DFT results

Task: estimate the r2SCAN+SOC result for MgHfAg4 (Cmmm) (at p = 3 GPa).
Answer: DOS within ~0.2 eV of E_F 0.370 states/eV per atom

Task: estimate the MGGAC result for SbInS3 (P2_1/m).
Answer: directionally averaged hole effective mass (harmonic mean) 0.682 m_0

Task: estimate the DFT-HSE06 result for Na2LiTl2Br5 (C2/m).
Answer: calculated E_g 4.0 eV

Q: What does DFT-r2SCAN give for MgHgTe2 (P3m1) (at p = 1 GPa)?
A: The volume is 34 Å3/atom.

Q: What does PET-MAD-S 1.6+D3(BJ) (machine-learned potential) give for HgGaCl4 (P-1)?
A: The formation enthalpy is -1.2 eV/atom.

Q: What does DFT-HSE06 give for L12 MnPd3 (Pm-3m) (remark: without LO-TO splitting)?
A: The highest-frequency Γ mode without LO–TO splitting is 215 1/cm.

Q: What does r2SCAN+rVV10 give for ZrMg5 (P2/m)?
A: The volume is 22 Å3/atom.

Q: What does DFT (LDA) give for SnGe5 (P3m1) (at 1.5 GPa) (remark: without LO-TO splitting)?
A: The highest-frequency Γ mode without LO–TO splitting is 288 1/cm.

Task: estimate the DFT-HSE06 result for stannite-type Cu2HgGeTe4.
Answer: formation enthalpy -0.2 eV/atom

Q: What does DFT-r2SCAN give for Hf3Co6AlIn2 (Immm)?
A: The magnetic moment per atom is 0.3 μB per atom.

Q: What does DFT-HSE06 give for BaCaRh2Ge2 (P4mm)?
A: The DOS within ~0.2 eV of E_F is 0.391 states/eV per atom.

Q: What does HSE06+D3(BJ) give for Hf2TaSe3Te3 (P3m1) (biaxially strained by -3% in the (0001) plane)?
A: The DOS within ~0.2 eV of E_F is 0.354 states/eV per atom, the ΔE vs. the undeformed cell is 19.57 meV atom⁻¹ and the average in-plane stress (tensile positive) is -4.410 GPa.

Task: estimate the evGW@r2SCAN result for La3Tl3S3TeSe2 (Cm).
Answer: calculated E_g 3.2 eV

Q: What does DFT-HSE06 give for TiCoAgCu (P4mm) (at p = 8 GPa)?
A: The DOS within ~0.2 eV of E_F is 0.710 states/eV per atom and the average band velocity magnitude at E_F is 2.680 10⁵ m/s.

Task: estimate the TPSS result for MnAu2 (I4/mmm).
Answer: magnetic moment per atom 1.4 μB per atom
In experiments on it, the saturation moment per atom is 1.16 μB (in a saturating field, field-induced ferromagnetic state, above 20 kOe).

Task: estimate the SOGGA result for KNaZn2P2 (P-3m1) (remark: without LO-TO splitting).
Answer: highest-frequency Γ mode without LO–TO splitting 340 1/cm

Q: What does optB88-vdW give for Ca4MgZnP2As2 (Cm)?
A: The directionally averaged hole effective mass (harmonic mean) is 0.463 m_0.

Q: What does OFR2 give for Ga4AlPSb4 (R3m) (remark: doubtful: it includes the strain energy of another functional's geometry)?
A: The formation enthalpy is -0.2 eV/atom.

Task: estimate the MACE-MPA-0 (machine-learned potential) result for TiVW (P3m1).
Answer: elastic stiffness constant C44 59.92 GPa, Poisson's ratio from the Hill-averaged bulk and shear moduli 0.370, longitudinal wave velocity of the polycrystalline aggregate 4.873 km s⁻¹, aggregate shear-wave velocity V_S 2.216 km s⁻¹ and Θ_D (elastic) 300.0 K

Q: What does DFT-r2SCAN give for HfZrGa (P6_3/mmc)?
A: The ρ(300 K) is 50 micro-ohm cm.

Task: estimate the DFT-r2SCAN result for Al4P3As (P-4m2) (uniaxial ε_[100] = +1.6%, ε_⊥ = 0).
Answer: calculated direct gap E_g,dir 1.762 eV

Q: What does vdW-DF-C09 give for SbGa3Se4TeS (Cm) (remark: doubtful)?
A: The directionally averaged hole effective mass (harmonic mean) is 1.165 m_0.

Q: What does DFT-HSE06 give for Cu2ThSb2 (P-3m1)?
A: The calculated E_g is 0.0 eV.

Q: What does DFT-r2SCAN give for Mg4Se7O (R3)?
A: The conduction-band effective mass is 0.62 m_0.